DFT results

compound; symmetry; case; theory; remark; result
amorphous ZrO2 on amorphous SiO2; -; "O atom (bonded to 3 Zr at 2.04 to 2.10 Å; 6.1 Å into the amorphous ZrO2 from the interface) in a stack"; r²SCAN ΔSCF on HSE06 geometries; "atoms' shifts narrowly missed their lab check; one small model of the interface"; ΔEB(O 1s) referenced to the average line position inside the a-ZrO2 layer -0.05 eV
a-GaZnO (Ga:Zn = 5:1); -; "O atom (neighbours Ga at 1.83 Å (which has 4 O), Ga at 1.90 Å (3 O), Zn at 1.99 Å (4 O); 3.01 Å from the defect) at an O vacancy (charge 0; the missing O was bonded to 2 Ga and 1 Zn; nearest metals Ga at 1.6 Å, Ga at 1.8 Å, Zn at 2.5 Å, Ga at 3.0 Å and Ga at 3.3 Å)"; HSE06 ΔSCF on r²SCAN geometries; "not checked against measurements; a learned potential made the glass"; O 1s core-level shift (CLS) from the mean O binding energy in the pristine film -0.60 eV
amorphous InGaZnO4 with a low mass density of 4.75 g cm⁻³; -; O atom (neighbours Zn at 1.89 Å (which has 4 O), In at 2.07 Å (5 O), In at 2.23 Å (5 O)), sample 6, generated by quenching, no defect introduced; LAK ΔSCF on r²SCAN geometries; "not checked against measurements; a learned potential made the glass"; O 1s core-level shift (CLS) from the mean O binding energy in the pristine film -0.69 eV
rutile TiO2; P42/mnm; Zr on Ti's site, charge 0, atom: O with 2 Ti at 1.93 to 1.95 Å and 1 Zr at 2.07 Å, 2.1 Å from the defect; PBEsol ΔSCF on r²SCAN geometries; such values missed their lab check; O 1s core-electron binding energy shift (ΔCEBE) relative to the pristine lattice 0.02 eV
a-InGaO (In:Ga = 1:1); -; O atom (neighbours Ga at 1.87 Å (which has 4 O), Ga at 1.89 Å (5 O), In at 2.02 Å (5 O)), sample 3, generated by quenching, no defect introduced; HSE06 ΔSCF on r²SCAN geometries; "not checked against measurements; a learned potential made the glass"; O 1s core-level shift (CLS) from the mean O binding energy in the pristine film 0.06 eV
amorphous InGaZn4O7 with an amorphous Al2O3 overlayer; -; "O atom (bonded to 2 Al at 1.78 to 1.81 Å and 1 Zn at 2.20 Å; 4.1 Å from the defect's centre; 0.6 Å into the amorphous Al2O3 from the interface) at an O vacancy with 2 N in place of 2 O beside it (charge +3; spin moment 1 μB; 1.3 Å into the amorphous Al2O3 from the interface) in a stack"; PBEsol ΔSCF on HSE06 geometries; "atoms' shifts narrowly missed their lab check; one small model of the interface; the mean of any spin-split line; includes a wider rearrangement of the stack; atoms move off their sites"; defect-induced shift in the O 1s binding energy of the same atom 1.35 eV
HZO; Pc; vacancy-gallium pair (V_O–Ga_Hf), polar orthorhombic phase, Hf and Zr in alternate (001) planes, charge +1, on the O site with 2 Hf at 2.04 to 2.14 Å and 1 Zr at 2.17 Å, atom: O with 1 Ga at 1.96 Å, 2 Zr at 2.20 to 2.33 Å and 1 Hf at 2.44 Å, 2.0 Å from the defect; PBEsol ΔSCF on r²SCAN geometries; such values missed their lab check; "O 1s binding energy shift with respect to the corresponding site in the pristine bulk 0.19 eV; O 1s BE shift referenced to the mean over O sites in the pristine host 0.42 eV"
atomistic model 2 of the all-amorphous SiO2-on-InGaZnO4 stack; -; "O atom (bonded to 2 Si at 1.67 to 1.71 Å and 1 Zn at 2.21 Å; 0.5 Å into the amorphous SiO2 from the interface) in a stack"; PBEsol ΔSCF on HSE06 geometries; "atoms' shifts narrowly missed their lab check; one small model of the interface; includes this model's interface dipole"; "ΔEB(O 1s) referenced to the average line position inside the a-InGaZnO4 layer 2.08 eV; initial-state contribution to the O 1s core-level shift relative to the mean line inside the amorphous InGaZnO4 0.99 eV; electronic relaxation contribution to the O 1s BE shift from the average over interior oxygen atoms of the amorphous InGaZnO4 1.09 eV"
amorphous oxide with a metal composition of In:Ga:Zn = 4:2:3; -; O atom (neighbours Zn at 1.95 Å (which has 4 O), Zn at 2.04 Å (4 O), In at 2.13 Å (6 O), In at 2.32 Å (6 O)), sample 5, generated by quenching, no defect introduced; HSE06 ΔSCF on r²SCAN geometries; "not checked against measurements; a learned potential made the glass"; O 1s core-level shift (CLS) from the mean O binding energy in the pristine film -0.27 eV
a-GaZnO (Ga:Zn = 1:5); -; "O atom (neighbours Ga at 1.91 Å (which has 4 O), Zn at 1.92 Å (4 O), Zn at 1.97 Å (3 O), Zn at 2.06 Å (3 O); 2.77 Å from the defect) at an O vacancy (charge 0; the missing O was bonded to 4 Zn; nearest metals Zn at 1.6 Å, Zn at 1.7 Å, Zn at 1.7 Å, Zn at 1.9 Å and Zn at 3.7 Å)"; HSE06 ΔSCF on r²SCAN geometries; "not checked against measurements; a learned potential made the glass"; O 1s core-level shift (CLS) from the mean O binding energy in the pristine film 0.33 eV
amorphous oxide with a metal composition of In:Ga:Zn = 2:1:1; -; "O atom (neighbours Zn at 1.95 Å (which has 4 O), In at 2.03 Å (6 O), In at 2.06 Å (5 O); 2.58 Å from the defect) at interstitial H (charge -1; as H on metal; nearest metals Ga at 1.6 Å, In at 2.1 Å, Ga at 2.9 Å, Ga at 3.3 Å and Ga at 3.7 Å)"; r²SCAN ΔSCF; "not checked against measurements; a learned potential made the glass; usually not the lowest form at this charge; includes a lasting rearrangement of the glass; without the cell's charged background, about 0.2 eV higher per unit of positive charge"; O 1s core-level shift (CLS) from the mean O binding energy in the pristine film -0.54 eV
amorphous HfO2 on amorphous InGaZnO4; -; "O atom (bonded to 1 Ga at 1.84 Å and 2 In at 2.12 to 2.17 Å; 5.5 Å from the defect's centre; 3.4 Å into the amorphous InGaZnO4 from the interface) at an O vacancy (charge 0; 6.5 Å into the amorphous InGaZnO4 from the interface) in a stack"; PBEsol ΔSCF on HSE06 geometries; "atoms' shifts narrowly missed their lab check; one small model of the interface"; "ΔBE(O 1s) vs. the interior mean of defect-free amorphous InGaZnO4 -0.06 eV; initial-state term of the O 1s XPS chemical shift, measured from the mean peak position within the amorphous InGaZnO4 layer of the model without the defect -0.02 eV; ΔBE(O 1s), final-state component, w.r.t. avg. BE inside defect-free a-InGaZnO4 -0.04 eV"